Computed values

Task: estimate the B3LYP-D4/C-PCM result for transition state 2 along the aqueous HF + H3PO4 pathway cleaving Si-N in Si(NHSiH3)2(NH2)-NHSiH3, a cluster representing silicon nitride (3 further explicit waters, etchant at 1 mol/L, its parts already together, associative path; at this point: H transfer).
Answer: Si(central)–N(leaving) bond length 1.799 Å and imaginary frequency magnitude 813 cm⁻¹

Task: estimate the ωB97X-D3(BJ) result for the gas-phase oxidative addition TaHCp2 + GeH4 → TaH2(GeH3)Cp2.
Answer: Hirshfeld atomic charge q(Ta) in the product 0.25 e

Task: estimate the HSE06 on r²SCAN geometries result for an O atom (bonded to 3 In and 1 Zn; 3.72 Å from the defect) at interstitial H (charge -1; as a hydroxyl; nearest metals Zn at 2.4 Å, Zn at 2.4 Å, Zn at 2.5 Å, In at 2.5 Å and In at 3.1 Å) in amorphous In-Zn oxide (In:Zn = 5:1) (remark: such values missed their lab check; a learned potential made the glass; metals trap two of the electrons, and in HSE06 such forms are almost never as stable as charge +1; includes a lasting rearrangement of the glass).
Answer: NQCC C_Q for ¹⁷O 2.16 MHz

Task: estimate the finite-field PBEsol result for those unreacted O-H bonds that were held in place (5 per cell) around the step O-HfCl3* + MeOH → O-HfCl2(OMe)* + HCl (earlier: HfCl4 binds at O-H and loses Cl as HCl) on low-cristobalite SiO2(101) (single-silanol coverage: 4.9 nm⁻²) (1.6 nm² cell) (remark: not checked against measurements; each bond is taken as a local mode).
Answer: pre-reaction IR intensity summed over their stretching modes, with the field perpendicular to the surface 162 km/mol

Task: estimate the optB88-vdW//rev-vdW-DF2 result for the reaction Ni(tmeda)Cl2* → Ni(tmeda)Cl* + Cl* on Al/Ni-terminated NiAl(110) precovered with 7.3 CH3 per nm² (1.64 nm² cell, tmeda: tetramethylethylenediamine) (remark: the same calculation in rev-vdW-DF2 missed its lab check on clean surfaces' barriers; only an estimate, as no saddle converged).
Answer: activation energy from the adsorbed reactant 0.67 eV

Task: estimate the transition-state theory on r²SCAN+rVV10 result for an isolated Hf atom adsorbed at the B-type ledge of Ir(111) (triangular microfacet geometry) (remark: this method missed its lab check on barriers; the program warned about an electronic state).
Answer: rate constant k(25 °C) per path for descent of the step by hopping 0.00017 s⁻¹, rate constant k(100 °C) per path for descent of the step by hopping 0.29 s⁻¹, rate constant k(250 °C) per path for descent of the step by hopping 1400 s⁻¹ and rate constant k(400 °C) per path for descent of the step by hopping 150000 s⁻¹

Q: What does HSE06//r²SCAN+rVV10 give for the reaction I(g) → I(surface) on I-adsorbed Si(100) (θ = 10.2 I/nm², clean starting surface: p(2×2), buckled dimers) (1.18 nm² cell) (remark: r2SCAN+rVV10 missed its lab check on metals; a rebuilt layer, which a real surface needn't reach)?
A: The average ΔE of reaction over the coverage range from zero to the present coverage is -2.08 eV.

Task: estimate the RPBE//r²SCAN+rVV10 result for the removal of one surface atom as GeBr4(g) on initially bare rutile GeO2(110), after adsorbing 3.7 HBr per nm² (1.07 nm² cell) (remark: not checked against measurements; an upper bound; sensitive to the slab's thickness).
Answer: ΔE_rem (minimum over sites found, any ligands supplied by the surface) 0.85 eV

Q: What does rev-vdW-DF2//r²SCAN+rVV10 give for the removal of one surface atom as Mo(g) on S adsorbed on clean Mo(211), coverage 4.1 nm⁻² (0.97 nm² cell) (remark: not checked against measurements; an upper bound; r2SCAN+rVV10's magnetism here may be an artefact)?
A: The ΔE_rem (minimum over sites found, any ligands supplied by the surface) is 7.55 eV.

Q: What does r2SCAN give for a Zn atom (bonded to 4 O; 3.24 Å from the defect) at an O vacancy holding one H (charge +1; as H on metal; the missing O was bonded to 2 In and 2 Zn; nearest metals Zn at 2.0 Å, Zn at 2.0 Å, In at 2.2 Å, In at 2.9 Å and Zn at 3.2 Å) in amorphous In-Zn mixed oxide with a molar In-to-Zn ratio of 1:5 (remark: such values missed their lab check; a learned potential made the glass)?
A: The ⁶⁷Zn NQCC (C_Q) is 18.6 MHz and the η (EFG) is 0.74.

Task: estimate the TASK result for an O vacancy in the interfacial region between an amorphous Al2O3 film and the SnO(001) substrate (1.5 Å into the amorphous Al2O3 from interface 2, at a site bonded to 3 Al) (remark: one site in one model; one charge is only metastable; the same calculation in HSE06 missed its lab check).
Answer: Fermi level position above the SnO VBM where the stable charge state changes between +1 and 0 -0.59 eV

Q: What does r2SCAN give for H migration by the interstitial mechanism in Ta4N3 (space group I4/mmm) (at the highest saddle for diffusion in three dimensions, H next to 2 Ta and 2 N)?
A: The partial charge on hydrogen from Bader analysis is -0.39 e and the Bader atomic volume of hydrogen is 2.9 Å³.

Q: What does DD-r²SCAN give for Te on P's site next to a vacancy of P in zinc-blende GaP (space group F-43m) (in its lowest form at each charge) (remark: not checked against measurements)?
A: The lowest principal elastic dipole moment at charge +2 and EF = Ev (positive sign: defect expands the lattice) is -0.1 eV, the second-largest principal value of the elastic dipole tensor Pij at q = +2 with the Fermi level at the valence band edge (positive sign for expansion) is 9.7 eV and the maximum eigenvalue of the elastic dipole tensor Pij for q = +2 and EF = E_VBM (positive = expansive) is 10.4 eV.

Task: estimate the B2GP-PLYP-D3(BJ)//ωB97X-D3(BJ) result for the gas-phase dissociative electron attachment e⁻ + Cu(thd)2 → Cu(thd) + thd⁻ (thd: 2,2,6,6-tetramethyl-3,5-heptanedionato) (remark: not checked against measurements).
Answer: 0 K thermochemical limit for the reaction -0.05 eV

Q: What does HSE06-D3(BJ)//r²SCAN+rVV10 give for the reaction SiCl4(g) → SiCl3* + Cl* (dissociative adsorption) at the two atoms of one dimer (bare Si and bare Si) on otherwise H-terminated 3C-SiC(001)-(2×1) surface (1.52 nm² cell) (remark: not checked against measurements)?
A: The adsorption energy of the reactant before it reacts (negative values mean binding) is -0.65 eV and the overall reaction energy, from the separated reactants to the product is -3.32 eV.

Task: estimate the r²SCAN+rVV10 on r²SCAN geometries result for a single interstitial Rh atom in a-Ge2As3Se5 (Fermi level at mid-gap) (remark: not checked against measurements; a learned potential made the glass; no lower charge was tried; the guest binds to a flaw of the glass in some cells).
Answer: thermodynamically stable charge state -1 e

Task: estimate the DD-r²SCAN result for a vacancy of As in zinc-blende AlAs (space group F-43m) (net spin 0 μB at charge +1 and 1 μB at charge 0) (remark: one charge is never the lowest (negative U); the carrier changes its orbital on the way; such barriers missed their lab check, and real ones can be far lower).
Answer: Marcus barrier for conduction-band electron capture by the +1 charge state 0.05 eV and Marcus-theory energy barrier to hole capture, initial charge 0 0.41 eV

Q: What does DD-PBE0 on HSE06 geometries give for a complex of substitutional F on the O site and substitutional F on the O site (F_O–F_O) in hafnia (space group Pca21) (charge -1, spin 1/2, on the O site with 3 Hf at a mean 2.10 Å and the O site with 4 Hf at a mean 2.18 Å, about C1 symmetry, nucleus: Hf with 7 O at 2.03 to 2.27 Å, 5.87 Å from the atom with the most spin) (remark: this charge is never the stable one; the electron may be partly the host's own)?
A: The spin density integrated over the atom's Voronoi cell is 0.003 electrons.

Task: estimate the PBEsol ΔSCF on r²SCAN+rVV10 geometries result for an N atom (in C8H20N2OTa; bonded to C and Ta; accepting an H bond from O) of the adsorbed product of the step O-Ta(NtBu)(NEt2)2* + H2O → O-Ta(NtBu)(NEt2)(OH)* + HNEt2 (earlier: Ta(NtBu)(NEt2)3 binds at O-H and loses NEt2 as HNEt2) on hydroxylated (0001) surface of hexagonal La2O3 with 10.0 OH groups per nm² (coverage 0.83 per nm²) (remark: its lab check passed, but had no case like this; one of several forms of this termination; the surface is metastable, as it has a lower form; the product may have lower forms; a little less sure, as it converged slowly).
Answer: binding energy Eb of the nitrogen 1s level with respect to the vacuum level of the surface without adsorbates (calibrated to one measured line) 400.07 eV

Task: estimate the PBEsol ΔSCF on HSE06 geometries result for an O atom (bonded to 3 Al at 1.74 to 1.79 Å; 2.3 Å from the defect's centre; 5.2 Å into the amorphous Al2O3 from the interface) at an O vacancy (charge 0; 4.2 Å into the amorphous Al2O3 from the interface) in a stack of a-Al2O3 on a-In3GaZn2O8 (remark: atoms' shifts narrowly missed their lab check; one small model of the interface).
Answer: O 1s XPS peak shift toward higher binding energy from the average position inside the amorphous Al2O3 before the defect is introduced 0.07 eV, O 1s binding energy shift due to initial-state effects, relative to the line averaged over the interior of the amorphous Al2O3 before the defect is introduced 0.16 eV and final-state relaxation component of the oxygen 1s photoemission shift from the average line inside the amorphous Al2O3 before the defect is introduced -0.09 eV

Task: estimate the r2SCAN result for an ordered alloy with In on 1 of 16 Ru sites in Ru (space group P63/mmc) (neutral Ru15In cell of symmetry P-6m2, in tension along [0001], other stresses relaxed) (remark: run without spin, though a magnetic state lies lower at the highest stress).
Answer: dilatation at 1% applied strain in tension 0.5 %, dilatation at 2.5% applied strain in tension 1.3 %, dilatation at 5% applied strain in tension 2.7 %, dilatation at 7.5% applied strain in tension 4.2 %, dilatation at 10% applied strain in tension 5.7 % and dilatation at 12.5% applied strain in tension 7.1 %

Task: estimate the HISS result for a Si₂Ge≡Si• centre near the interface of SiO2 on Si0.75Ge0.25(110) pseudomorphically strained to Si (0.8 Å into the Si0.75Ge0.25 from interface 2, total charge 0, reaction: Si• + H2 → Si-H + H) (remark: one path at one site in one model; the same calculation in HSE06 missed its lab check).
Answer: reaction energy from isolated reactants to isolated products 1.14 eV

Q: What does r2SCAN give for H interstitial near the Si(111) interface with Si3N4 (0.6 Å into the amorphous Si3N4 from interface 1, bonded to 1 N at charge +1, bonded to 1 Si at charge -1) (remark: one site in one model; its rebonding leaves an atom further out short of a bond; its depth differs with its charge; the same calculation in HSE06 missed its lab check)?
A: The effective correlation energy U for defect charge q = 0 is -3.00 eV.

Task: estimate the r²SCAN on r²SCAN+rVV10 geometries result for a surface Ga atom (bonded to 3 As, and to N of the adsorbate; 0.5 Å below the adsorbate-free surface's top heavy atom) beside intact adsorbed pyridine on pristine In0.5Ga0.5As(110) (coverage 0.69 per nm²) (remark: the alloy is an ordered stand-in).
Answer: Bader atomic charge q(Ga) in the electronic ground state 0.84 e and net Bader charge of the core-ionized gallium atom, core-hole charge included 0.81 e

Task: estimate the r²SCAN+rVV10 on rescaled r²SCAN geometries result for C trapped at a vacancy of Si in ZrSi2 (space group Cmcm) (the lowest of the inequivalent Si sites, C next to 2 Si, including the vacancy's formation, C taken from diamond, removed Si referred to the pure element) (remark: not checked against measurements).
Answer: dissolution energy neglecting zero-point vibrations 2.01 eV

Q: What does HSE06 give for Si on N's site next to Ti on Si's site in β-Si3N4 (space group P63/m) (charge +2, spin 3/2, on the N site with 3 Si at a mean 1.74 Å, about Cs symmetry, nucleus: Ti with 5 N at 2.34 to 2.75 Å and 3 Si at 2.56 to 2.66 Å, part of the defect and with the most spin) (remark: transition-metal guests' couplings missed their lab check; the ground state is unsure; much of the isotropic part may be the PAW potential's error; the orbital term is left out, and may be large)?
A: The isotropic hyperfine parameter a for ⁴⁷Ti is 18.2 MHz.

Task: estimate the HSE06 on r²SCAN geometries result for an O atom (bonded to 3 Ga; 3.44 Å from the defect) at an O vacancy (charge +2; the missing O was bonded to 3 Ga; nearest metals Ga at 1.9 Å, Ga at 2.4 Å, Ga at 2.7 Å, Ga at 3.0 Å and Ga at 3.2 Å) in non-crystalline Ga2O3 (remark: such values missed their lab check; a learned potential made the glass).
Answer: NQCC C_Q for ¹⁷O 6.17 MHz

Q: What does RPBE on rescaled r²SCAN geometries give for the V_Si–I complex in titanium disilicide (space group Fddd) (I next to 5 Ti and 9 Si, including the vacancy's formation, I taken from I2 gas, removed Si referred to the pure element) (remark: not checked against measurements)?
A: The dissolution energy neglecting zero-point vibrations is 2.90 eV and the impurity solution energy after r2SCAN zero-point correction is 2.93 eV.

Task: estimate the PBEsol on HSE06 geometries result for substitutional Mn on the Si site (Mn_Si) in zincblende SiGe (an ordered alloy, charge -1, spin 2, about Cs symmetry, nucleus: Ge with 3 Si at 2.37 to 2.39 Å and 1 Mn at 2.52 Å, 2.52 Å from the atom with the most spin) (remark: may be spin-contaminated; the isotropic part lacks core polarization).
Answer: isotropic component of the germanium-73 hyperfine tensor 9.73 MHz and uniaxial part (A∥ − A_iso)/2 of the Ge-73 hyperfine tensor 1.52 MHz

Task: estimate the rev-vdW-DF2 result for Al(C2H5)(MeCp) adsorbed on Al-terminated D023-ZrAl3(110) (remark: some starts fell apart, so it may be short-lived).
Answer: minimum Al(ads)-Al(surf) bond distance 2.73 Å, nearest surface Zr distance from adsorbate Al 2.90 Å, nearest surface Al distance from adsorbate C 2.26 Å, maximum Al-C bond length within the adsorbate 2.27 Å and longest intra-adsorbate C-C bond length 1.54 Å

Q: What does rev-vdW-DF2 give for an ordered monolayer of the amine C6H7N (R-NH2 → RNH2*, R = phenyl) on bare monoclinic ZrO2(-111) (2.25 molecules per nm², 1 per cell) (remark: this kind of calculation missed its lab check; such tilts were far too large)?
A: The inclination of the molecular tails to the surface normal is 64 deg.

Q: What does r²SCAN on HSE06 geometries give for the Mo interstitial (Mo_i) in corundum (aluminum oxide) (charge +1, spin 1/2, about Ci symmetry, nucleus: Al with 6 O at 1.83 to 2.00 Å, 2.85 Å from the atom with the most spin, mean of 2 alike)?
A: The spin density integrated over the atom's Voronoi cell is 0.004 electrons.